We ran ωB97X-D3(BJ) on the transition state of the gas-phase ligand exchange Sn(C2H5)Cl3 + Zn(C2H5)2 → Sn(C2H5)2Cl2 + Zn(C2H5)Cl (singlet path) and found that its length of the developing zinc–chlorine bond is 2.80 Å and its Zn–Cl Mayer bond order (forming bond) is 0.17.